DFT results

Calculations on an O atom (bonded to 1 In, 1 Ga and 1 Zn; 2.67 Å from the defect) at an O vacancy holding two H (charge +2; as one H on metal and a hydroxyl; the missing O was bonded to 2 Ga and 1 Zn; nearest metals Ga at 1.7 Å, Zn at 2.1 Å, Ga at 2.9 Å, Ga at 3.1 Å and Zn at 3.3 Å) in amorphous oxide with a metal composition of In:Ga:Zn = 1:2:1 with LAK on r2SCAN geometries (remark: such values missed their lab check; a learned potential made the glass; includes a lasting rearrangement of the glass) yield an electric quadrupole coupling constant C_Q of the O-17 nucleus of 5.23 MHz.